Computed values

PBE run on RuAl2 [No. 139], (100) face, 9.5 Å thin film finished: average nearest-neighbour interatomic distance = 2.570 Å, slab thickness between the outermost nuclei = 7.826 Å, shortest interatomic contact = 2.498 Å
WC run on PbSe, (001)-oriented slab, ~9 Å thick, outermost Pb replaced by Ge finished: ionisation energy = 5.3 eV
PBE run on melonite (NiTe2), (10-10) face, 6.7 Å thin film finished: average nearest-neighbour interatomic distance = 2.525 Å, slab thickness between the outermost nuclei = 5.247 Å, shortest interatomic contact = 2.521 Å
PET-OMat-S (machine-learned potential) run on Cu [Fm-3m], (110) surface, 14.2 Å film finished: γ_surf = 1.7 J m⁻²; vs measured: Cu (Fm-3m): mean surface energy 1.67 J/m² (near melting point)
PBEsol+D3(BJ) run on CaHBr [P4/nmm], sheet, 2 layers finished: ionisation energy = 7.0 eV
rSCAN run on YNiRh4 [No. 65] finished: DOS within ~0.4 eV of EF = 1.182 states/eV per atom
PBE run on CoTiO3 [No. 148] finished: magnetization M = 0.6 μ_B/atom
PBEsol run on ordered Si0.5Ge2.5N4 [No. 9], S atom occupying a N lattice site (site 6 of 8), 1 in every 16 substituted finished: energy of substitution = 2.4 eV
PBEsol run on ordered Sn0.125Si0.875C [No. 6] finished: calculated widest DOS gap near the Fermi level EF = 1.459 eV, calculated HOMO-LUMO energy gap ΔEHL = 1.459 eV
PBEsol run on RuFe2Ni [No. 123] finished: volume = 12 Å^3/atom
SevenNet-0 (machine-learned potential) run on Ga2Al2SiO8 [No. 8] finished: G_VRH = 84.38 GPa, VRH Young's modulus = 216.7 GPa, Voigt-Reuss-Hill Poisson ratio ν_VRH = 0.284, aggregate compressional wave velocity VP = 8.052 km s⁻¹, transverse wave speed cT in a polycrystalline solid = 4.421 km s⁻¹, Debye temperature ΘD from the average sound velocity = 673.5 K
r2SCAN run on ordered Zr0.25Ti0.75O2 [No. 6], Ta atom occupying a Ti lattice site (site 3 of 3), 1 in every 6 substituted finished: energy of substitution = 1.4 eV
rVV10 run on NbWS3Se [No. 1], neutral vacancy on the S sublattice (site 6 of 6), simulation box of 24 atoms finished: DOS within ~0.4 eV of EF = 0.420 states/eV per atom
PBEsol run on Al2CoCu [No. 123] finished: ΔHf = -0.4 eV per atom
HSE06@PBE run on MgH4As2O8 [No. 2], Si atom occupying an As lattice site (site 1 of 2), 1 in every 4 substituted finished: calculated widest DOS gap near the Fermi level EF = 4.378 eV, calculated HOMO-LUMO energy gap ΔEHL = 0.937 eV, total spin magnetic moment of the cell = 1 μ_B, maximum atom-resolved spin moment = 0.191 μ_B
MACE-MPA-0+D3(BJ) (machine-learned potential) run on AlTaO4 [No. 109], Si atom occupying an Al lattice site, 1 in every 6 substituted finished: energy of substitution = 1.3 eV
PBE run on Ca2ZnCdO4 [P-42m] finished: electron band mass = 0.32 m0
r2SCAN run on ZrSeS2, vanadium atom occupying a Zr lattice site (next to 4 S and 4 Se) in a sheet, 1 in every 8 substituted (remark: doubtful) finished: E_vac − E_CBM = 4.7 eV
PET-OMat-S (machine-learned potential) run on Fe2CoNiB2 [Fmm2], (110) surface, 5.3 Å film finished: γ_surf = 2.5 J m⁻²
PBE+D3(BJ) run on ZrNbMo2S8 [No. 156], In atom occupying a Mo lattice site (site 2 of 2), 1 in every 6 substituted finished: DOS within ~0.4 eV of EF = 0.406 states/eV per atom
LDA+U run on FeOCl [No. 59], 2D form, N = 3 layers (remark: not the ground state) finished: ionisation energy = 7.2 eV
r2SCAN run on TiPt3SSe7 [No. 6], Te atom occupying a Se lattice site (site 2 of 7), 1 in every 14 substituted finished: DOS within ~0.4 eV of EF = 0.148 states/eV per atom
PBE run on epsilon-TiO, (10-10) face, 7.1 Å thin film (remark: doubtful: it includes the strain energy of another functional's geometry) finished: γ_surf = 2.0 J m⁻²
r2SCAN run on ordered Cs0.5Rb0.5AsO2 [No. 26] (remark: doubtful) finished: electron band mass = 2.68 m0